{"formula": "c-BN", "case": "interstitial H paired with interstitial H, charge +1, spin 1/2, about C3v symmetry, nucleus: N with 4 B at 1.51 to 1.57 Å, 3.07 Å from the atom with the most spin, mean of 3 alike", "xc": "hybrid DFT (HSE06)", "remark": "this charge is never the stable one", "isotropic part of the nitrogen-14 hyperfine tensor [MHz]": 6.71, "nitrogen-14 anisotropic hyperfine parameter (A∥ − a)/2 [MHz]": 0.84, "∫(ρ↑ − ρ↓) dV over the atom's Voronoi cell [electrons]": 0.013, "net s-electron spin within the atom's projector augmented-wave sphere [electrons]": 0.002, "p-projected spin magnetization within the atom's PAW sphere [electrons]": 0.009}
{"formula": "amorphous oxide of In and Zn in the atomic ratio 1:5", "case": "O atom (neighbours Zn at 1.95 Å (which has 4 O), Zn at 1.98 Å (4 O), In at 2.13 Å (5 O), In at 2.28 Å (5 O); 2.48 Å from the defect) at an O vacancy (charge 0; the missing O was bonded to 2 In and 2 Zn; nearest metals Zn at 1.7 Å, In at 1.9 Å, In at 2.3 Å, Zn at 2.3 Å and Zn at 2.9 Å)", "xc": "r²SCAN ΔSCF", "remark": "not checked against measurements; a learned potential made the glass; it may ionize in a larger cell", "ΔBE(O 1s) relative to the O mean in the defect-free film [eV]": 0.16}
{"formula": "Ga2O3 (amorphous)", "case": "Ga atom (bonded to 5 O at 1.87 to 2.05 Å) (the lower in coupling of 2 such), defect-free, quenched sample 8", "xc": "r²SCAN with semicore states", "remark": "such values missed their lab check; a learned potential made the glass", "⁷¹Ga quadrupolar coupling constant C_Q [MHz]": 10.0}
{"formula": "the transition state for diffusion of H into the Si/Ti-terminated Ti5Si3(0001) surface", "case": "the most weakly bound atom of an adsorbed layer of 10.4 H atoms/nm² (5 per cell), with the others left on the surface, between its most stable site up to 2.15 Å deep and that 2.15 to 4.3 Å deep", "xc": "rev-vdW-DF2", "vibrational wavenumber of H in the frozen host (lower of two modes normal to the path) [cm⁻¹]": 1447, "wavenumber ν̃ of the higher of two localised H modes across the path in a static lattice [cm⁻¹]": 1468}
{"formula": "one H_Si substitutional defect at 5.1 Å depth under the C49-TiSi2(021) surface with Si termination", "case": "axes a < c < b, H sits at the side of the vacancy, whose formation is included", "xc": "rev-vdW-DF2", "remark": "the real surface would probably be partly covered by its own adatoms", "height of H relative to the top atomic plane of the clean surface [angstrom]": -4.43, "shift of H from its lattice site [angstrom]": 1.03, "nearest H–Si separation [angstrom]": 1.69, "nearest H–Ti separation [angstrom]": 1.87, "QTAIM charge of H [e]": -0.51, "largest host-lattice atomic displacement u_max [angstrom]": 0.12}
{"formula": "non-crystalline Si3N4 with 4.3 F and 4.3 NH terminations per nm²", "case": "surface Si atom (bonded to 4 N, and to O of the adsorbate; 1.5 Å below the adsorbate-free surface's top heavy atom) beside reacted acetic acid (split into C2H3O2 (on Si) and H (on N)), coverage 0.86 per nm²", "xc": "r²SCAN+rVV10", "remark": "one small patch, and a learned potential made the glass; the surface is metastable, as it has a lower form; other products may be lower", "shortest Si–N bond length [angstrom]": 1.73, "length of the longest silicon–nitrogen bond [angstrom]": 1.92, "interatomic distance of the Si-O bond (substrate to adsorbate) [angstrom]": 1.80}
{"formula": "NbC", "sg": "Fm-3m", "case": "in tension along [110], other stresses relaxed", "xc": "DFT (r2SCAN)", "lateral strain ε_lat normal to the plane containing the load axis and [001] at 1% longitudinal tensile strain [%]": -0.3, "lateral strain ε_lat normal to the plane containing the load axis and [001] at 2.5% longitudinal tensile strain [%]": -0.8, "lateral strain ε_lat normal to the plane containing the load axis and [001] at 5% longitudinal tensile strain [%]": -1.6, "lateral strain ε_lat normal to the plane containing the load axis and [001] at 7.5% longitudinal tensile strain [%]": -2.2}
{"formula": "alpha-Al2O3", "sg": "R-3c", "case": "La on Al's site next to Zr on Al's site, charge 0, spin 1/2, about C3 symmetry, nucleus: Zr with 6 O at 2.08 to 2.13 Å, part of the defect and with the most spin", "xc": "hybrid DFT (HSE06)", "remark": "not checked against measurements", "quadrupole interaction constant eQV_zz/h for zirconium-91 [MHz]": 7.98, "quadrupolar asymmetry parameter ηQ": 0.00}
{"formula": "otherwise H-covered Si(001)-2×1", "case": "band of the Ge-H stretch of GeH bonded to three Si (one mode per cell) at the reacting site after the step H2O(g) → OH* + H* (at the two atoms of one dimer (bare Si and bare Ge)), 2.4 nm² cell", "xc": "rev-vdW-DF2", "remark": "the product may have lower forms", "ν̃_harm [cm⁻¹]": 1988}
{"formula": "substrate-free Hf0.5Zr0.5O2 film 6 cation layers thick, cut parallel to the (-111) plane of the monoclinic P21/c crystal", "case": "Hf and Zr in alternate planes, bare, doped with 1 Mg for Hf and 1 O vacancy per 44 Å² cell, dopants in the second cation layer", "xc": "r²SCAN+rVV10", "remark": "not checked against measurements; includes a move of the O vacancy to the surface", "avg. effective CN of Mg": 6.1, "mean Mg–ligand bond length [angstrom]": 2.169, "average Bader charge of Mg [e]": 1.72, "shortest Mg–vacancy distance d(Mg–V_O) [angstrom]": 4.67, "mean change of the bond vectors well away from the dopants [angstrom]": 0.05}
{"formula": "AlAs (space group F-43m) doped with Si to 1.4×10²¹ cm⁻³ (6.25% substitution of Al)", "case": "periodic array of neutral dopants, at the undoped r2SCAN lattice, no spin-orbit coupling", "xc": "HSE06 on r²SCAN geometries", "remark": "not checked against measurements", "number of conduction-band electrons per donor": 1, "theoretical energy gap of the pure host crystal [eV]": 2.085}
{"formula": "clean (10-10) surface of InN", "case": "neutral Sb atom on N's site, 1.61 nm² cell", "xc": "HSE06-D3(BJ)//r²SCAN+rVV10", "remark": "r2SCAN+rVV10 missed its lab check", "segregation energy from the sixth atomic layer to the top atomic layer, negative if favourable [eV]": -3.41, "segregation energy from the sixth atomic layer to the second atomic layer, negative if favourable [eV]": -1.07, "layer-6-to-layer-4 segregation energy, negative values favour segregation [eV]": -0.10}